Calculated properties

1. C (Fd-3m, no. 227), Cr at a substitutional site (CrC), q = -1, S = 1/2, no scattering by free electrons or holes: HSE06 (partly with r2SCAN force constants) + T-matrix and Boltzmann transport (remark: the same calculation in r2SCAN missed its lab check on dopants that give free carriers; leaves out scattering by the defect's spin or reorientation; rough, as it's largely extrapolated to long waves; rough, as its electronic state depends on the k-points) lattice thermal conductivity at 300 K (1e21 defects/cm³) 206 W/(m K)
2. TiAl₃ (I4/mmm, no. 139), V_Al–He complex, symmetry-distinct Al site of lowest energy, 4 He–Ti and 8 He–Al contacts: DFT-r2SCAN Bader charge of He -0.11 e, Bader volume of He 6.4 Å³
3. MgO, Ca–vacancy defect pair (CaMg–VMg), in the lowest-energy configuration along its migration path: DFT-PBEsol (remark: not checked against measurements) lowest principal value of the elastic dipole (positive if it expands the crystal) (charge -2, Fermi level at the valence band top) 11.2 eV, middle principal value of the elastic dipole (positive if it expands the crystal) (charge -2, Fermi level at the valence band top) 12.7 eV, highest principal value of the elastic dipole (positive if it expands the crystal) (charge -2, Fermi level at the valence band top) 14.6 eV
4. clean W(110), C atom (bonded to 3 H and Al) of intact adsorbed AlMe2Cl, at a coverage of 0.88/nm²: PBEsol ΔSCF on r2SCAN+rVV10 geometries (remark: its lab check passed, but had no case like this; at best metastable, as a reacted form is lower) core-level C 1s binding energy (from the Fermi level, calibrated to one measured line) 283.22 eV
5. bare (10-10) surface of AlN, ordered monolayer of the thiol C6H6S (R-SH → RS* + H*, R = phenyl, H* on a surface anion), packing density 3.24 molecules/nm², 1 per supercell: rev-vdW-DF2 (remark: not checked against measurements) reaction energy per molecule (from the uncoated surface and the gas, negative if favourable) -3.35 eV, reaction energy per area (from the uncoated surface and the gas, negative if favourable) -10.8 eV/nm²
6. hexagonal GeO₂, F–F defect pair (FO–FO), energetically preferred configuration in each charge state: DFT-HSE06 (remark: the pair may not be bound; its two charges lie on unlike sites or axes; not checked against measurements) transition level above the valence band top at a hydrostatic volume change of -1.5% (+2/0) 3.148 eV, transition level above the valence band top at a hydrostatic volume change of +1.5% (+2/0) 3.123 eV, transition level above the valence band top at -2% biaxial strain in the (001) plane (+2/0) 3.179 eV, transition level above the valence band top at +2% biaxial strain in the (001) plane (+2/0) 3.080 eV, transition level above the valence band top at -1% strain under uniaxial stress along [100] in the most favourable orientation (+2/0) 3.142 eV, transition level above the valence band top at +1% strain under uniaxial stress along [100] in the most favourable orientation (+2/0) 3.128 eV
7. C interstitial near the SiO₂/Si(001) interface (model 2), Δz = 1.3 Å into Si from interface 1, 3 Si bonded in the +1 state, 3 Si in the -2 state: TASK (remark: one site in one model; its rebonding leaves an atom further out short of a bond; the same calculation in HSE06 missed its lab check) effective correlation energy U (charge -1) 0.16 eV
8. GaN, substitutional Ir impurity at the Ga site (IrGa), charge 0, spin 1, about Cs symmetry, nucleus: Ga with 4 N at 1.93 to 1.95 Å, 3.15 Å from the atom with the most spin, mean of 2 alike: DD-PBE0 on HSE06 geometries quadrupole coupling eQVzz/h of ⁶⁹Ga -5.58 MHz, net spin on the atom (in its Voronoi cell) 0.018 electrons